With r2SCAN, we obtain for the (10-14) surface of SiB6 (space group R-3m) (ending in B over 2 B) a workfunction of 4.7 eV.

Calculations on Te on Hg's site in HgCd3Te4 (space group P-43m) with HSE06 yield a (2+/+) defect level above the top of the valence band of 0.19 eV, a (2+/+) defect level below the bottom of the conduction band of 0.93 eV, a (+/0) defect level above the top of the valence band of 0.36 eV and a donor ionization energy (+/0) of 0.76 eV.

Calculations on the Mg_Li defect in Li₄SeO₅ (space group #15) (site 8f at 0.2 0.34 0.15) with r2SCAN with HSE06 band edges yield a (+/0) defect level above the top of the valence band of 3.44 eV, a donor ionization energy (+/0) of 1.37 eV, an acceptor ionization energy (0/-) of 3.51 eV and a (0/-) defect level below the bottom of the conduction band of 1.29 eV.

With r2SCAN, we obtain for the (011) surface of AgMnSnS4 (space group Imma) (ending in Sn over Ag) a workfunction of 4.4 eV.

Calculations on a (100) slab of K₂MoOCl₅ (potassium oxopentachloromolybdate(V)) (space group #62) (terminated by a half layer of Cl, with Cl beneath, from the bulk band edges) with r2SCAN+rVV10 yield an ionization potential (IP) of 6.6 eV.

With r2SCAN+rVV10, we obtain for K₃BP₂(110) surface (space group #15) (P-terminated, with K beneath) a surface energy per unit area of 0.4 J/m^2.

Calculations on Li(O₂)₄(112̄0) surface (space group #166) (LiO₄-terminated, with 4 O beneath and, on the other side, terminated by 4 O, with LiO₄ beneath) with r2SCAN yield an average surface energy of the two slab faces of 0.16 J/m^2 and a mean tensile surface stress averaged over in-plane directions of 0.0 N/m.

Calculations on the (10-11) surface of SrCa2P2 (space group P-3m1) (ending in Ca over P, from the bulk band edges) with HSE06 yield a CBM depth below vacuum of 1.2 eV.